First-principles data

Mo2TiS6 (Cm, monoclinic), sheet, 1-layer slab by LDA => ionisation energy 6.4 eV
Ti2ZrHfS8 (C2/m, monoclinic), sheet, thickness of 2 layers by HSE06+D3 => ionisation energy 6.6 eV
GaAuMg2Se4 (I-42m, tetragonal), (1 0 0) facet, 8.9 Å thick by PBEsol => ionisation energy 5.9 eV
Ga4TeSeS2 (Pm), sheet, 1 layer by mTASK (remark: doubtful) => ionisation energy 5.4 eV
corundum-type In2O3, (0001) facet, 7.3 Å thick by PBEsol => ionisation energy 6.8 eV; vs lab value: In2O3 (Ia-3): ionisation energy 8.15 eV
GaS2 (P-1, triclinic), sheet, thickness of 3 layers by HSE06+D3 => ionisation energy 5.7 eV
Tl2ReBr6 (C2/m), sheet, 2 layers by LDA (remark: not the ground state) => ionisation energy 5.7 eV
In5AsSb4 (Cm, monoclinic), (0 1 0) facet, 9.1 Å thick by LDA => ionisation energy 4.7 eV
Au2SnF8, Hg at the Au position (Hg_Au) in a sheet, sublattice concentration 1/6 by r2SCAN => ionisation energy 8.6 eV
Ca3Ag2F8 (P2/m), (100) surface, 13.3 Å film by HSE03+SOC => ionisation energy 6.6 eV
InCdTiCl6 (P312), (11-20) surface, 6.6 Å film by HSEsol => ionisation energy 6.4 eV
Rb2ReCl6 (Fm-3m), (111) surface, 5.7 Å film by HSE06 (remark: not the ground state) => ionisation energy 6.6 eV